Calculated properties

am-Ta2O5 with a surface OH concentration of 4.7 per nm², surface O atom (bonded to 2 Ta; 2.0 Å below the adsorbate-free surface's top heavy atom) beside the adsorbed product of the step O-Zr(C5H5)(NMe2)2* + H2O → O-Zr(C5H5)(NMe2)(OH)* + HNMe2 (earlier: ZrCp(NMe2)3 binds at O-H and loses NMe2 as HNMe2), adsorbed at a surface density of 0.79 × 10¹⁴ per cm² by PBEsol ΔSCF on r2SCAN+rVV10 geometries (remark: its lab check passed, but had no case like this; one small patch, and a learned potential made the glass; the surface is metastable, as it has a lower form; the product may have lower forms) → core-level O 1s binding energy (from the vacuum level of the adsorbate-free surface, calibrated to one measured line) 534.76 eV, core-level O 1s binding-energy shift (relative to the substrate's own line) -0.59 eV
a-SiO2 surface with an areal OH density of 4.1 × 10¹⁴ cm⁻², reaction O-H* + O-SnMe3* → (O)2SnMe2* + CH4 (later ligand exchange; following O-H* + SnMe4 → O-SnMe3* + CH4; the grafted Sn is bonded to one O of the surface), computational cell spanning 1.45 nm^2 by HSE06-D3(BJ)//r2SCAN+rVV10 with a ωB97M-V cluster correction (remark: not checked against measurements; may be largely strain; one patch of a glass that a learned potential made) → reaction energy (to the separated products) -0.23 eV, reaction energy (to the adsorbed products, before desorption) -0.46 eV, desorption energy of the gaseous product 0.24 eV
hydroxylated wurtzite ZnO(0001) slab carrying 5.6 bridging OH groups per square nanometer, band of the antisymmetric Si-C stretch of CH3 bonded to Si (mixed with the rock of CH3 bonded to Si; 2 modes per cell) at the reacting site after the step O-H* + SiMe3(NMe2) → O-SiMe3* + HNMe2, slab model with a cell area of 1.1 nm² by rev-vdW-DF2 (remark: such values missed their lab check in r2SCAN+rVV10; the slab has an unscreened polarization field; the product may have lower forms) → harmonic wavenumber (intensity-weighted mean) 649 cm-1
amorphous-phase Mo45Si30C25, prepared by melt quenching, static atoms by r2SCAN + Kubo-Greenwood on PBEsol geometries (remark: this method missed its lab check on glasses; some light atoms bonded to each other; a learned potential made the glass) → residual resistivity 219 μΩ cm
gas-phase dissociative electron attachment e⁻ + Cu(OH)(iPr-amd) → Cu(iPr-amd)⁻ (rearranged) + OH, iPr-amd: N,N'-diisopropylacetamidinato by PBE0-D3(BJ)//ωB97X-D3(BJ) (remark: not checked against measurements; the double hybrid and the other functionals disagree) → thermochemical threshold energy at 0 K 2.37 eV
amorphous In-Ga-Zn oxide (In:Ga:Zn = 3:1:2), O atom (bonded to 3 In and 1 Zn; 3.11 Å from the defect) at an O vacancy with one H 4.0 Å away (charge -1; as H on metal; the missing O was bonded to 2 In and 2 Zn; the metals nearest to the vacant site are In at 1.3 Å, In at 1.7 Å, In at 2.8 Å, Zn at 3.8 Å and Ga at 3.8 Å) by r²SCAN (remark: such values missed their lab check; a learned potential made the glass; metals trap two of the electrons, and in HSE06 such forms are almost never as stable as charge +1; the sign means little, as η is near 1) → quadrupole coupling C_Q of ¹⁷O 1.73 MHz, field-gradient asymmetry η 0.95
amorphous In-Ga-O with In:Ga = 1:5, O atom (bonded to 3 Ga; 2.63 Å from the defect) at an O vacancy with one H 3.2 Å away (charge -1; as H on metal; the missing O was bonded to 3 Ga; the metals nearest to the vacant site are Ga at 1.6 Å, In at 1.8 Å, Ga at 2.1 Å, Ga at 3.1 Å and Ga at 3.4 Å) by r²SCAN (remark: such values missed their lab check; a learned potential made the glass; metals trap two of the electrons, and in HSE06 such forms are almost never as stable as charge +1) → quadrupole coupling C_Q of ¹⁷O 5.88 MHz, field-gradient asymmetry η 0.43
insertion RhH(CO)4(g) + SiF2(g) → Rh(SiHF2)(CO)4(g) by transition-state theory with Eckart tunneling on ωB97M-V//ωB97X-D3(BJ) (remark: this method missed its lab check on rates; may be far slower at low pressure) → log10 of the reaction probability per collision (100 °C, high-pressure limit) -19.9, log10 of the reaction probability per collision (200 °C, high-pressure limit) -16.8, log10 of the reaction probability per collision (300 °C, high-pressure limit) -14.8, log10 of the reaction probability per collision (400 °C, high-pressure limit) -13.4
bilayer of WSiGeN4 (N-Si-N-W-N-Ge-N from the bottom) midway between AbBcBbA BaAcAaB and AbBcBbA CbBaBbC stacking, stacking written from the bottom layer up, anion sites capitalized by rev-vdW-DF2 (remark: not checked against measurements) → energy relative to AbBcBbA BaAcAaB stacking 33.62 meV per unit cell, interlayer spacing between the facing atomic planes 3.038 Å, electrostatic potential step (vacuum above minus below) -1012.9 mV
β-Si3N4(0001) slab with 6.0 NH2 and 6.0 NH surface sites per nm², reaction N-H* + SiBr4 → N-SiBr3* + HBr (first ligand exchange), computational cell spanning 1.50 nm^2 by transition-state theory on r2SCAN+rVV10 (remark: this method missed its lab check on barriers) → log10 of the rate of crossing the barrier in s⁻¹ (from the gas at 1 Torr, per free site, 100 °C) 0.4, log10 of the rate of crossing the barrier in s⁻¹ (from the gas at 1 Torr, per free site, 200 °C) 0.4, log10 of the rate of crossing the barrier in s⁻¹ (from the gas at 1 Torr, per free site, 300 °C) 0.3, log10 of the rate of crossing the barrier in s⁻¹ (from the gas at 1 Torr, per free site, 400 °C) 0.4, log10 of the rate constant of crossing the barrier in s⁻¹ (from the adsorbed state, 100 °C) 7.2, log10 of the rate constant of crossing the barrier in s⁻¹ (from the adsorbed state, 200 °C) 8.2
TaN in P-62m, W_i diffusion by r²SCAN (remark: not checked against measurements) → migration barrier (within the (001) plane) 2.19 eV, migration barrier (in all three dimensions) 2.55 eV
monoclinic (P21/c) ZrO2 with Al on 12.5% of the cation sites and compensating vacancies on 3.12% of the O sites, with the dopants clustered on neighbouring sites, stress-free, Zr28Al4O62 cell by HSE06 on r2SCAN+rVV10 geometries (remark: not checked against measurements) → energy relative to the polar Pca21 phase -49.5 meV per formula unit